Simulation summary

Formula  System  Theory  Remark  Result
Ru(0001)-(2×2) with 0.25 ML of O in hcp sites  C atom (bonded to H and 2 C, and to O of the surface) of intact adsorbed benzaldehyde, θ = 0.99 nm⁻²  RPBE ΔSCF on r2SCAN+rVV10 geometries  not checked against measurements; a bond of the surface opens  core-level C 1s binding-energy shift (relative to C bonded to H and 2 C in gaseous benzaldehyde, 1.39 and 1.39 Å from its heavy neighbours, after adding the adsorbate-free surface's work function) 0.15 eV
amorphous SiO2 with 4.1 OH per nm²  C atom (in a molecule with no bond to the surface; bonded to 2 H, O and C) of intact adsorbed SiMe3(OEt), coverage 0.69 per nm²  PBEsol ΔSCF on r2SCAN+rVV10 geometries  not checked against measurements; one small patch, and a learned potential made the glass; the surface is metastable, as it has a lower form  core-level C 1s binding-energy shift (relative to C bonded to 2 H, O and C in gaseous SiMe3(OEt)) -0.10 eV
Mo(110) slab with a p(2×1) array of O adatoms in threefold-coordinated hollows (½ monolayer)  C atom (in C8H8O2Ru; bonded to H, 2 C and Ru; one of 2 alike) of reacted tricarbonyl(1,3-cyclohexadiene)ruthenium (split into C8H8O2Ru (on Mo and O) and CO (on Mo)), θ = 0.89 nm⁻²  RPBE ΔSCF on r2SCAN+rVV10 geometries  not checked against measurements; other products may be lower  core-level C 1s binding-energy shift (relative to C bonded to H, 2 C and Ru in gaseous Ru(chd)(CO)3, 1.41, 1.43 and 2.19 Å from its heavy neighbours, after adding the adsorbate-free surface's work function) -2.16 eV
4H-SiC substrate with its polar faces covered by nitrided SiO2  C atom (bonded to 1 C at 1.65 Å and 3 Si at 1.92 to 1.93 Å; bonded to the added C; 6.3 Å into the 4H-SiC from the interface at the Si face (0001) of 4H-SiC) at C on Si's site (charge 0; 5.8 Å into the 4H-SiC from the interface at the Si face (0001) of 4H-SiC) in a stack  r2SCAN ΔSCF on HSE06 geometries  atoms' shifts narrowly missed their lab check; one small model of the interface  change in the same atom's C 1s binding energy on introducing the defect 0.66 eV
adsorbate-free Cu (111) facet  C atom (in CH3Zn; bonded to 3 H and Zn) of reacted ZnMe2 (split into CH3Zn (on Cu) and CH3 (on Cu)), θ = 1.14 nm⁻²  PBEsol ΔSCF on r2SCAN+rVV10 geometries  not checked against measurements; other products may be lower; the hole is probably overscreened in this small cell  core-level C 1s binding-energy shift (relative to C bonded to 3 H and Zn in gaseous ZnMe2, after adding the adsorbate-free surface's work function) -1.54 eV
clean Si-Co-Si trilayer-terminated CoSi2(111)  C atom (bonded to 3 H and S) of intact adsorbed MeSH, θ = 0.91 nm⁻²  PBEsol ΔSCF on r2SCAN+rVV10 geometries  not checked against measurements  core-level C 1s binding-energy shift (relative to C bonded to 3 H and S in gaseous MeSH, after adding the adsorbate-free surface's work function) -1.63 eV
(0001)-oriented β-Si3N4 with surface concentrations of 6.0 × 10¹⁴ NH2/cm² and 6.0 × 10¹⁴ NH/cm²  C atom (in C2H4O; bonded to 3 H and C) of reacted MeCHO (turned into C2H6NO (with NH2 from the slab, on Si)), θ = 0.67 nm⁻²  PBEsol ΔSCF on r2SCAN+rVV10 geometries  not checked against measurements; other products may be lower  core-level C 1s binding-energy shift (relative to C bonded to 3 H and C in gaseous MeCHO) -2.42 eV
(-111)-oriented monoclinic HfO2 after surface hydroxylation (2.3 × 10¹⁴ terminal and 2.3 × 10¹⁴ bridging OH groups/cm²)  C atom (in C3H9HfO3; bonded to 3 H and O; one of 3 alike) of the adsorbed product of the step O-H* + Hf(OMe)4 → O-Hf(OMe)3* + MeOH, θ = 0.76 nm⁻²  PBEsol ΔSCF on r2SCAN+rVV10 geometries  not checked against measurements; the product may have lower forms  C 1s binding energy shift relative to C bonded to 3 H and O in gas-phase Hf(OMe)4 -0.02 eV